Simulation summary

With r2SCAN+rVV10, we obtain for Sr3Au2Sb2 in C2/m a principal component of the electric field gradient at the antimony site of 32.0 ×10²¹ V/m², a Sb-site field-gradient asymmetry parameter of 0.62, a magnitude of the Sb quadrupole coupling constant of 420 MHz and a highest Sb NQR frequency of 118 MHz.
With r2SCAN meta-GGA, we obtain for Cs2LiBiF6 in Fm-3m, cubic a principal component of the electric field gradient at the cesium site of 0.00 ×10²¹ V/m², a principal component of the electric field gradient at the lithium site of 0.00 ×10²¹ V/m², a principal component of the electric field gradient at the bismuth site of 0.00 ×10²¹ V/m², a principal component of the electric field gradient at the fluorine site of 5.71 ×10²¹ V/m² and a F-site field-gradient asymmetry parameter of 0.00.
Calculations on Cs2TlCl5 in Pnma with r2SCAN+rVV10 yield a principal component of the electric field gradient at the thallium site of -12.5 ×10²¹ V/m² and a Tl-site field-gradient asymmetry parameter of 0.66.
Calculations on TlLaTeS in R-3m, rhombohedral with r2SCAN+rVV10 yield a principal component of the electric field gradient at the thallium site of -3.46 ×10²¹ V/m², a Tl-site field-gradient asymmetry parameter of 0.00, a principal component of the electric field gradient at the lanthanum site of 4.06 ×10²¹ V/m², a La-site field-gradient asymmetry parameter of 0.00, a magnitude of the La quadrupole coupling constant of 20.2 MHz and a highest La NQR frequency of 4.34 MHz.
With r2SCAN+rVV10, we obtain for ZnTeI in C2/m, monoclinic a principal component of the electric field gradient at the iodine site of -39.6 ×10²¹ V/m², an I-site field-gradient asymmetry parameter of 0.10, a magnitude of the I quadrupole coupling constant of 659 MHz and a highest I NQR frequency of 197 MHz.
With r2SCAN meta-GGA, we obtain for La2RhCuAu in P2_1/m, monoclinic a principal component of the electric field gradient at the rhodium site of -15.0 ×10²¹ V/m², a Rh-site field-gradient asymmetry parameter of 0.47, a principal component of the electric field gradient at the copper site of -3.09 ×10²¹ V/m², a Cu-site field-gradient asymmetry parameter of 0.39, a magnitude of the Cu quadrupole coupling constant of 16.4 MHz and a highest Cu NQR frequency of 8.41 MHz.
Calculations on Ni2AuAl2 in P4/mbm with r2SCAN meta-GGA yield a principal component of the electric field gradient at the nickel site of -1.78 ×10²¹ V/m², a Ni-site field-gradient asymmetry parameter of 0.95, a magnitude of the Ni quadrupole coupling constant of 6.97 MHz, a highest Ni NQR frequency of 3.98 MHz, a principal component of the electric field gradient at the aluminum site of 2.61 ×10²¹ V/m² and an Al-site field-gradient asymmetry parameter of 0.65.
With r2SCAN meta-GGA, we obtain for CrBAsO in Pmc2_1, orthorhombic a principal component of the electric field gradient at the chromium site of -2.24 ×10²¹ V/m², a Cr-site field-gradient asymmetry parameter of 0.79, a magnitude of the Cr quadrupole coupling constant of 8.14 MHz, a highest Cr NQR frequency of 4.47 MHz, a principal component of the electric field gradient at the boron site of -0.67 ×10²¹ V/m² and a B-site field-gradient asymmetry parameter of 0.58.
With r2SCAN meta-GGA, we obtain for Sc3As2Te in P6_3/mmc, hexagonal a principal component of the electric field gradient at the arsenic site of 1.46 ×10²¹ V/m², an As-site field-gradient asymmetry parameter of 0.00, a magnitude of the As quadrupole coupling constant of 11.0 MHz, a highest As NQR frequency of 5.48 MHz, a principal component of the electric field gradient at the tellurium site of 3.04 ×10²¹ V/m² and a Te-site field-gradient asymmetry parameter of 0.00.
With r2SCAN meta-GGA, we obtain for CsHgRhF6 in P312, trigonal a principal component of the electric field gradient at the cesium site of -8.55 ×10²¹ V/m², a Cs-site field-gradient asymmetry parameter of 0.00, a magnitude of the Cs quadrupole coupling constant of 0.709 MHz, a highest Cs NQR frequency of 0.152 MHz, a principal component of the electric field gradient at the rhodium site of -1.73 ×10²¹ V/m² and a Rh-site field-gradient asymmetry parameter of 0.00.
With r2SCAN meta-GGA, we obtain for Mg2SeS in R-3m a principal component of the electric field gradient at the sulfur site of -1.34 ×10²¹ V/m², a S-site field-gradient asymmetry parameter of 0.00, a magnitude of the S quadrupole coupling constant of 2.25 MHz and a highest S NQR frequency of 1.12 MHz.
With r2SCAN meta-GGA, we obtain for Ni2FeSi in P4/mmm, tetragonal a principal component of the electric field gradient at the silicon site of 1.06 ×10²¹ V/m² and a Si-site field-gradient asymmetry parameter of 0.00.
With r2SCAN meta-GGA, we obtain for NiPt3Zn in C2/m, monoclinic a principal component of the electric field gradient at the nickel site of -5.01 ×10²¹ V/m², a Ni-site field-gradient asymmetry parameter of 0.01, a magnitude of the Ni quadrupole coupling constant of 19.6 MHz, a highest Ni NQR frequency of 9.81 MHz, a principal component of the electric field gradient at the zinc site of 1.75 ×10²¹ V/m² and a Zn-site field-gradient asymmetry parameter of 0.11.
Calculations on SrCaMgAsP in Cmc2_1, orthorhombic with r2SCAN+rVV10 yield a principal component of the electric field gradient at the arsenic site of 4.85 ×10²¹ V/m², an As-site field-gradient asymmetry parameter of 0.62, a magnitude of the As quadrupole coupling constant of 36.5 MHz, a highest As NQR frequency of 19.4 MHz, a principal component of the electric field gradient at the phosphorus site of 2.17 ×10²¹ V/m² and a P-site field-gradient asymmetry parameter of 0.07.
With r2SCAN meta-GGA, we obtain for Sc2MgHfP4 in P2/m, monoclinic a principal component of the electric field gradient at the magnesium site of 0.39 ×10²¹ V/m², a Mg-site field-gradient asymmetry parameter of 0.10, a magnitude of the Mg quadrupole coupling constant of 1.90 MHz, a highest Mg NQR frequency of 0.568 MHz, a principal component of the electric field gradient at the hafnium site of -4.80 ×10²¹ V/m² and a Hf-site field-gradient asymmetry parameter of 0.45.
With r2SCAN+rVV10, we obtain for Y4Bi2N in I4/mmm, tetragonal a principal component of the electric field gradient at the bismuth site of -7.86 ×10²¹ V/m², a Bi-site field-gradient asymmetry parameter of 0.00, a magnitude of the Bi quadrupole coupling constant of 80.2 MHz, a highest Bi NQR frequency of 13.4 MHz, a principal component of the electric field gradient at the nitrogen site of 3.78 ×10²¹ V/m² and a N-site field-gradient asymmetry parameter of 0.00.